Computed values

Formula, Space group, System, Theory, Remark, Result
interstitial Al in a-SiCN:H with 21 at.% H, -, "net charge 0, mean of the cells", DD-PBE0 on r²SCAN geometries, not checked against measurements; the glass is a bond-switching model; the guest binds to a flaw of the glass in some cells; charge or spin leaves the guest in some cells; a lower path may be missing, diffusion barrier for 10 Å of travel starting at the global-minimum site 5.57 eV
reaction MoHCp2* → MoCp2* + H* on Si-terminated tetragonal MoSi2(112), -, -, RPBE//rev-vdW-DF2, this method puts whole depositions too far uphill, ΔrE for separately adsorbed species -0.48 eV
low-density amorphous InGaZnO₄ (5.53 g/cm³), -, "In atom (neighbours O at 2.05, 2.11, 2.16, 2.18, 2.24 and 2.36 Å; nearest metal Zn at 2.98 Å; 4.3 Å from the defect) at interstitial H (charge 0; as H on metal; nearest metals Zn at 1.8 Å, Zn at 1.8 Å, Zn at 3.4 Å, Zn at 3.4 Å and Ga at 3.5 Å)", LAK on r²SCAN geometries, a learned potential made the glass; the isotropic part lacks core polarization; this form is never the stable one in HSE06, a_iso(¹¹⁵In) -21.8 MHz; smallest-magnitude principal value of the ¹¹⁵In hyperfine tensor -18.8 MHz; principal value of A(¹¹⁵In) with the second-largest magnitude -23.0 MHz; principal hyperfine parameter Aii of ¹¹⁵In (largest in magnitude) -23.5 MHz
bare TiN(100), -, "reaction Mo(NtBu)2(NMe2)2 → Mo(NtBu)2(NMe2)* + NMe2* (Mo(NtBu)2(NMe2)2 = bis(tert-butylimido)bis(dimethylamido)molybdenum), 1.78 nm² cell", r²SCAN+rVV10, this method missed its lab check on barriers, surface reaction barrier starting from the adsorbed state 1.36 eV; transition-state energy relative to the separated reactants -3.02 eV
periclase (MgO), -, substitutional Rh on the Mg site, r²SCAN, the spin is unsure, "number of unpaired electrons per defect of charge +3 2; number of unpaired electrons per defect of charge +2 1; number of unpaired electrons per defect of charge +1 0.0; number of unpaired electrons per defect of charge 0 1; number of unpaired electrons per defect of charge -1 2; m_loc(Rh), q = +3, PAW-sphere projection 1.10 μ_B"
amorphous oxide with a metal composition of In:Ga:Zn = 1:1:2, -, "Ga atom (neighbours O at 1.89, 1.94, 1.94, 1.95 and 2.13 Å; nearest metal Zn at 2.80 Å; 1.7 Å from the defect) at an O vacancy (charge +2; the missing O was bonded to 2 Ga and 1 Zn; nearest metals Ga at 1.7 Å, Zn at 1.9 Å, Ga at 1.9 Å, Zn at 3.3 Å and In at 3.3 Å)", LAK ΔSCF on r²SCAN geometries, "not checked against measurements; a learned potential made the glass; the structure isn't a minimum in HSE06; includes a lasting rearrangement of the glass; without the cell's charged background, about 0.2 eV higher per unit of positive charge", Ga 2p BE shift vs. mean Ga BE of the defect-free film 0.49 eV
gas-phase reaction Al(CH3CH(CH2)CH3)2Cl → Al(CH3CH(CH2)CH3)Cl + CH3CH(CH2)CH3, -, -, r²SCAN-D4//PBE0-D3(BJ), not checked against measurements, ΔrH(298 K) 299.3 kJ/mol
clean α-Al₂O₃(0001), -, "C atom (in CH3; bonded to 3 H, and to Al of the surface) of reacted ZnMe2 (split into CH3Zn (on O) and CH3 (on Al)), surface coverage 0.73 nm⁻²", PBEsol ΔSCF on r²SCAN+rVV10 geometries, not checked against measurements; other products may be lower, core-level C 1s binding-energy shift (relative to C bonded to 3 H and Zn in gaseous ZnMe2) -2.09 eV
amorphous HfO2 with 6.7 OH per nm², -, "band of the O-H stretch of OH bonded to two Hf (the 2nd highest in wavenumber of 3 such; 2 modes per cell), 1.2 nm² cell", r²SCAN+rVV10, "such values missed their lab check in r2SCAN+rVV10; one small patch, and a learned potential made the glass", lowest harmonic frequency in the band 3808 1/cm; harmonic frequency ω of the band's highest-frequency mode 3816 1/cm
pristine NiAl (110) facet, -, "C atom (bonded to 2 H, O and C) of intact adsorbed EtOH, surface coverage 1.08 nm⁻²", r²SCAN on r²SCAN+rVV10 geometries, the hole is probably overscreened in this small cell, Bader charge of C with the core hole (hole charge included) -0.64 e; adsorbate's uptake of Bader electrons in response to core ionisation (overstates the charge transfer) 0.45
isolated system of one neutral ruthenium atom and one neutral mercury atom, -, "lowest-energy state found, ratio of the interatomic potential to the unscreened nuclear repulsion", scalar-relativistic r²SCAN, not checked against measurements, screening function at an interatomic distance of 0.4 Å 0.0627; screening function at an interatomic distance of 0.45 Å 0.0491; screening function at an interatomic distance of 0.5 Å 0.0390; screening function at an interatomic distance of 0.6 Å 0.0258; screening function at an interatomic distance of 0.7 Å 0.0174; screening function at an interatomic distance of 0.8 Å 0.0117
lone Co adatom on an octahedrally coordinated (1T) SnS₂ monolayer, -, -, transition-state theory on rev-vdW-DF2 with r²SCAN+rVV10's prefactor, the same calculation in r2SCAN+rVV10 missed its lab check on barriers, k_hop per path along the easiest direction (T = 25 °C) 6.9e-12 s⁻¹; k_hop per path along the easiest direction (T = 100 °C) 5.1e-07 s⁻¹; k_hop per path along the easiest direction (T = 250 °C) 0.18 s⁻¹; k_hop per path along the easiest direction (T = 400 °C) 220 s⁻¹
Si₃Ge in the P-4m2 structure with 0.694% substitution of Si by Sn (2.5×10²⁰ cm⁻³), -, "ordered alloy, periodic array of neutral dopants, site beside 2 Si and 2 Ge, at the undoped r2SCAN lattice, site symmetry mm2, no spin-orbit coupling", TASK on r²SCAN geometries, "not checked against measurements; another form is close in energy, and other methods may prefer it", "conduction band velocity renormalization v/v_undoped at the nominal Fermi level for one electron per dopant (corrected for Brillouin-zone folding) 1; spectral weight retained by the unfolded CB at the energy that one electron per dopant would fill it to 99 %; relative Sn weight in conduction-band states at the one-electron-per-dopant filling level 0.5 %; projected weight of the undoped conduction band on the atom to be replaced, at the level one electron per dopant would reach 0.5 %"
Mg₂Ga₅, I4/mmm, after r2SCAN structural relaxation, PBEsol, -, Fermi velocity averaged over the Fermi surface 9.22 ×10⁵ m/s
V_O–2H complex near the interface of m-HfO₂(001) on a-SiO₂, -, "located in the monoclinic-phase HfO₂, 0.5 Å off interface #2", HSE06, one site in one model, total spin magnetisation in charge state +2 0.00 μ_B
interstitial H in amorphous In-Ga-Zn oxide (In:Ga:Zn = 4:1:1), -, "mean over samples, Fermi level at the conduction band minimum, against ½H2", HSE06, "a learned potential made the glass; the activation energy is too high, to judge by measurements", "E_f + Em (lowest formation energy, long-range migration barrier), q = +1 -0.04 eV"
polar o-Hf₀.₅Zr₀.₅O₂ co-doped on the cation sublattice with Ga (3.12%) and Ta (3.12%), -, "fully relaxed at zero stress, one Hf₁₅Zr₁₅GaTaO₆₄ special quasirandom structure, uniform switching path that exchanges the polar and spacer layers", r²SCAN+rVV10, this method missed its lab check; another path to the same state is lower; real films switch at far lower fields, "intrinsic coercive field from the maximum slope of the switching path, forward 13.6 MV/cm; intrinsic coercive field from max. dE/dP along the path, backward switching 14.0 MV/cm"
bare Cu(111), -, "SiH2I2 adsorbed, 0.88 nm² cell", r²SCAN+rVV10, the adsorbed molecule has a nearly broken bond, "dipole moment change per cell upon adsorption (positive end outward = positive) 0.22 e Å; work function change upon adsorption -0.44 eV; zero-point energy correction to the adsorption energy -0.03 eV; ΔS_ads^harm at 250 °C, 1 bar -165 J/(mol K)"
gas-phase reaction AlH2(NMe2) → AlH + HNMe2, -, -, transition-state theory on r²SCAN-D4//PBE0-D3(BJ), not checked against measurements; the program warned about an electronic state, decadic logarithm of k∞ in s⁻¹ at a temperature of 200 °C -15.1; decadic logarithm of k∞ in s⁻¹ at a temperature of 300 °C -10.0; decadic logarithm of k∞ in s⁻¹ at a temperature of 400 °C -6.5
gas-phase reaction ReCp(CO)2(N2) → ReCp(CO)(N2) + CO, -, -, PBE0-D3(BJ), -, "r(Re-C), leaving ligand, reactant geometry 1.904 Å; total Wiberg-Mayer bond index to the leaving ligand 1.18; relaxed force constant of the breaking bond 392 N/m; Σq_Bader over the atoms of the leaving ligand, reactant state -0.33 e; electronic dissociation energy to unrelaxed fragments 332 kJ/mol"
"GaN(0001), with OH on three in four of the top Ga atoms and H2O on the rest", -, "reaction O-H* + MoO2Cl2 → O-MoO2Cl* + HCl (first ligand exchange), A = 1.05 nm² per surface cell", transition-state theory on HSE06-D3(BJ)//r²SCAN+rVV10, r2SCAN+rVV10 missed its lab check on barriers; a higher saddle may lie on the way; a lower path may exist; other bonds change too; the polar slab has an unscreened field, "log10(rate/s⁻¹) per free site from the gas at 1 Torr, 300 °C -3.1; log10(rate/s⁻¹) per free site from the gas at 1 Torr, 400 °C -2.7; log k (base 10, s⁻¹) referenced to the adsorbed state, T = 100 °C -8.5; log k (base 10, s⁻¹) referenced to the adsorbed state, T = 200 °C -3.9; log k (base 10, s⁻¹) referenced to the adsorbed state, T = 300 °C -0.9; log k (base 10, s⁻¹) referenced to the adsorbed state, T = 400 °C 1.2"
gas-phase reaction Si(CH3)2(N(CH3)2)2 + SiH(NH2)3 → SiH(CH3)2(N(CH3)2) + Si(NH2)3(N(CH3)2), -, second reactant: a molecular model of a hydride on nitride; surface modeled: silicon nitride, ωB97M-V//ωB97X-D3(BJ), not checked against measurements, activation enthalpy at 298 K relative to the separated reactants on the singlet surface 87.0 kJ/mol
gas-phase ion-pair formation e⁻ + ReO2Me → ReO2⁻ + CH3⁺ + e⁻, -, -, r²SCAN-D4//ωB97X-D3(BJ), not checked against measurements, thermodynamic energy threshold E_thr at 0 K 11.15 eV
Zr₃Cu₄Ge₂, P6̄2m, after r2SCAN structural relaxation, r²SCAN+SOC, -, "ρ₀λ product along a (constant mean free path approximation) 33.0 ×10⁻¹⁶ Ω m²; product of bulk resistivity and electron mean free path for current along c, with constant mean free path 34.2 ×10⁻¹⁶ Ω m²; ρλ (constant λ, from direction-averaged σ) 33.4 ×10⁻¹⁶ Ω m²"
indium-doped wurtzite GaN (16.7% of cation sites), -, "(0001) monodomain film, in-plane biaxial strain +1%, a single quasi-random Ga₄₀In₈N₄₈ configuration", r²SCAN, not checked against measurements, "piezoelectric tensor component e33 0.95 C/m²; piezoelectric tensor component e31 -0.35 C/m²; piezoelectric tensor component e15 -0.25 C/m²; e31,f -0.61 C/m²"
insertion NbBr₅(g) + SiH₂(g) → Nb(SiH₂Br)Br₄(g), -, -, ωB97X-D3(BJ), the bond is only partly broken in the product, "ΔSr(T = 298 K, P = 1 bar) -158.9 J/(mol K); change in zero-point energy on reaction 17.6 kJ/mol"
the reaction Al(CH3)3* → Al(CH3)2* + CH3* on Al-terminated θ-CuAl2(001) precovered with 6.8 CH3 per nm², -, 1.46 nm² cell, RPBE//rev-vdW-DF2, "the surface itself rearranges; the layer rearranges into a higher form than its reference, and a lower one may exist; it binds differently on the clean surface", "transition-state destabilization relative to the clean surface, both energies referenced to the gas (positive = less stable) 2.32 eV"
Pd₂Si, P6̄2m, "V_Pd–F complex, lowest in energy of the symmetry-distinct Pd sites", r²SCAN, not checked against measurements, log10 of the vacancy concentration per host atom required to trap 50% of the F at 100 °C -13.1; log10 of the vacancy concentration per host atom required to trap 50% of the F at 400 °C -7.7; log10 of the vacancy concentration per host atom required to trap 50% of the F at 800 °C -5.2
isolated system of one neutral aluminum atom and one neutral lead atom, -, "energies in the center-of-mass system, collision at zero impact parameter, lowest state found", scalar-relativistic Hartree-Fock, not checked against measurements, distance of closest approach at 300 eV 0.829 Å; distance of closest approach at 1000 eV 0.580 Å; distance of closest approach at 3000 eV 0.4023 Å
the reaction Ru(Me-amd)2* + H* → Ru(Me-amd)* + HMe-amd* on Ru(10-15), -, "HMe-amd: N,N'-dimethylacetamidine, Me-amd: N,N'-dimethylacetamidinate", harmonic transition-state theory on optB88-vdW//rev-vdW-DF2, "the same calculation in rev-vdW-DF2 missed its lab check on barriers; the barrier may be far too high, as the path may not begin at the reactant's lowest pose", base-10 logarithm of the per-site forward rate constant in s⁻¹ at 200 °C and unit coverages -1.4; base-10 logarithm of the per-site forward rate constant in s⁻¹ at 300 °C and unit coverages 1.2; base-10 logarithm of the per-site forward rate constant in s⁻¹ at 400 °C and unit coverages 3.1
hydrogenated amorphous silicon carbonitride (SiCN:H) with 21% H (modelled as Si46N32C26H28), -, "one Ne atom, at one cell's bottleneck, in a ring of 6 Si, 3 C and 3 N atoms, centred 0.69 Å from the nearest atom of the undisturbed glass, closest contact Ne to H 2.15 Å", transition-state theory on r²SCAN+rVV10, not checked against measurements; the glass is a bond-switching model; bonds of the glass change; uncertain by an order of magnitude or more; a real film may be far more permeable, "log₁₀[P/(mol m⁻¹ s⁻¹ Pa⁻¹)] (that cell, dilute gas, 25 °C) -43.6; log₁₀[P/(mol m⁻¹ s⁻¹ Pa⁻¹)] (that cell, dilute gas, 200 °C) -32.7; log₁₀[P/(mol m⁻¹ s⁻¹ Pa⁻¹)] (that cell, dilute gas, 400 °C) -27.1"
clean Si(001)-2×1, -, "reaction SiH3Cl(g) → SiH2Cl* + H* (dissociative adsorption; SiH2Cl goes to the Ge atom and H to the Si atom) at the two atoms of one dimer (bare Si and bare Ge), 2.36 nm² cell", transition-state theory on HSE06-D3(BJ)//r²SCAN+rVV10, r2SCAN+rVV10 missed its lab check on barriers, "log k (base 10, s⁻¹) referenced to the adsorbed state, T = 800 °C 10.8; log k (base 10, s⁻¹) referenced to the adsorbed state, T = 1000 °C 11.1"